Computed values

tetragonal Ga₂Au₂Y (space group I4/mmm, tetragonal) by r2SCAN+SOC => formation energy -0.7 eV per atom
monoclinic HgCd₃MgTe₅ (space group Cm, monoclinic) by r²SCAN => lattice constant a 24.02 Å, lattice constant b 4.637 Å, lattice constant c 6.531 Å, density 5.694 g/cm³, mean distance to the nearest neighbour 2.822 Å, β of the conventional cell 105.8 °
hexagonal ZnMgO₂ (space group P6₃mc, hexagonal) by r²SCAN => lattice constant a 3.237 Å, lattice constant c 10.42 Å
IrIn6 (space group P4/mmm), Mg substituting for In (site 1 of 3), 1 in 24 by PBEsol => density of states within about 0.4 eV of the Fermi level 0.432 states/eV per atom
Mg4In3 (space group P63/m) by PBEsol => bulk modulus 43 GPa
trigonal GaInSSe (space group P3m1, trigonal), two-dimensional crystal, 4-layer by r2SCAN+D3(BJ)-ATM => electron effective mass 0.19 electron masses
orthorhombic AlCo₅MoTa (space group Amm2, orthorhombic), neutral Al_Co center (site 3 of 3), 32-atom host supercell, chemical potentials taken from the elemental phases by PBEsol => formation energy 0.3 eV
KCuH2 (space group C2/m) by HSE06 => computed smallest direct gap 2.638 eV
K2NiF4-type Ca2SiO4 (space group I4/mmm), (001) surface, 5.8 Å film by HSE06 => surface energy 0.8 J/m²
monoclinic TaHf₂Mg₃N₆ (space group C2/m, monoclinic), neutral V_Mg center (site 1 of 2), 36-atom host supercell, chemical potentials taken from the elemental phases by PBEsol => formation energy 2.0 eV
cubic Nb₃Se (space group Pm-3n, cubic) by HSE06 => volume 17 Å³ per atom
La6GeTe5 (space group C2/m), (010) surface, 20.2 Å film by r2SCAN+rVV10 (remark: doubtful: it includes the strain energy of another functional's geometry) => surface energy 0.8 J/m²
CoPtSe4 (space group P2/m), sheet, 3 layers by LDA (VWN) => density of states within about 0.2 eV of the Fermi level 0.572 states/eV per atom
hexagonal Ni₅Si₃ (space group P6₃/mcm, hexagonal) by r²SCAN => lattice constant a 6.635 Å, lattice constant c 4.665 Å
triclinic Ag₃PO₄ (trisilver phosphate) (space group P-1, triclinic) by r²SCAN => lattice constant a 4.943 Å, lattice constant b 5.573 Å, lattice constant c 9.321 Å
orthorhombic Li₃ClI₂ (space group Imm2, orthorhombic) by HSE12s => computed band gap 5.2 eV